Simulation summary

Task: estimate the HSE06-D3(BJ)//r2SCAN+rVV10 result for the reaction HfCl4 → HfCl4* (between the inhibitors) at a full inhibitor layer of pinacolborane (bound by HBpin + H* → BC6H12O2* + H2; 3.3 per nm²), less one molecule per cell, on a-HfO2 with a surface OH coverage of 6.7 per nm² (supercell area of 1.19 nm²) (remark: not checked against measurements; one patch of a glass that a learned potential made; the top may be a constrained point on the way into the layer).
Answer: transition-state energy referenced to the reactants at infinite separation -0.70 eV and ΔE‡ (from the adsorbed state) 0.06 eV

Task: estimate the optB88-vdW//r2SCAN+rVV10 result for the reaction Ru(cymene)(chd) → Ru(chd)* + cymene* (Ru(cymene)(chd) = (1,3-cyclohexadiene)(p-cymene)ruthenium) at a full inhibitor layer of bis(dimethylamino)dimethylsilane (bound by SiMe2(NMe2)2 → SiC4H12N* + C2H6N*; 1.1 per nm²), less one molecule per cell, on bare TiN(100) surface (supercell area of 1.78 nm²) (remark: not checked against measurements).
Answer: reaction energy from the separated reactants to the adsorbed products -1.93 eV

Q: What does transition-state theory on r2SCAN+rVV10 give for the reaction O-H* + Ru(EtCp)(dmpd) → O-Ru(EtCp)* + Hdmpd (Ru(EtCp)(dmpd) = (2,4-dimethylpentadienyl)(ethylcyclopentadienyl)ruthenium) at a full inhibitor layer of butylphosphonic acid (bound by BuPO3H2 + OH* → PC4H10O3* + H2O; 0.7 per nm²) on methylated amorphous SiO2 (a model of SiOCH), with 2.8 Si-CH3 and 1.4 OH per nm² (1.45 nm² cell, gas at 10 Pa) (remark: not checked against measurements; from a constrained structure, not a true saddle; one patch of a glass that a learned potential made; the slab may have a lower form; the top may be a constrained point on the way into the layer; with estimated vibrations)?
A: The log10 of the rate constant from the adsorbed state in s⁻¹ at 250 °C is -6.5.

Task: estimate the r2SCAN+rVV10 result for the reaction [C4H7O]* + Mo(cht)(CO)3 → [C4H7O]Mo(cht)(CO)2* + CO (Mo(cht)(CO)3 = tricarbonyl(cycloheptatriene)molybdenum) at a full inhibitor layer of butanal (bound by butanal → C4H7O* + ½ H2; 4.0 per nm²), less one molecule per cell, on clean (110) surface of tungsten (supercell area of 1.48 nm²) (remark: a spectator ligand has slipped on or left its metal; an unconfirmed saddle).
Answer: transition-state Bader charge of the reacting O atom -1.16 e, transition-state Bader charge of the reacting Mo atom 1.38 e and transition-state Bader charge of the reacting C atom 1.13 e

Task: estimate the transition-state theory on optB88-vdW//r2SCAN+rVV10 result for the reaction Hf(NMe2)4 → C8H23HfN4* + H* (by C-H scission; Hf(NMe2)4 = tetrakis(dimethylamido)hafnium) at a full inhibitor layer of 1-hexene (bound by BuCHCH2 → C6H11* + ½ H2; 4.4 per nm²) on bare Ru(0001) (1.57 nm² cell, gas at 10 Pa) (remark: not checked against measurements; the inhibitors move aside, over an unknown barrier; with estimated vibrations).
Answer: Arrhenius activation energy for reaction from the adsorbed state (250 °C) 2.57 eV, log10 of the rate constant from the adsorbed state in s⁻¹ at 250 °C -16.2, common logarithm of the rate coefficient for the reverse process (per second) at 250 °C 6.8 and log10 of the reactive sticking coefficient at 250 °C -27.1

Task: estimate the optB88-vdW//r2SCAN+rVV10 result for the reaction Ru(EtCp)(dmpd) → C14H19Ru* + H* (by C-H scission; Ru(EtCp)(dmpd) = (2,4-dimethylpentadienyl)(ethylcyclopentadienyl)ruthenium) at a full inhibitor layer of acetylacetone (enol) (bound by Hacac → C5H7O2* + ½ H2; 2.7 per nm²) on clean (111) surface of copper (supercell area of 1.48 nm²) (remark: not checked against measurements; the inhibitors move aside, over an unknown barrier).
Answer: reaction energy from the separated reactants to the adsorbed products 0.78 eV